r2SCAN on HSE06 geometries predicts that Ti on Hf's site next to interstitial O in HfO2 (Pca21) (charge +1, spin 1/2, about C1 symmetry, nucleus: Ti with 8 O at 1.91 to 2.70 Å, part of the defect, 2.16 Å from the atom with the most spin) (remark: not checked against measurements; this charge is never the stable one; the electron may be partly the host's own; the sign means little, as η is near 1) has a ⁴⁷Ti quadrupolar coupling constant of -34.7 MHz.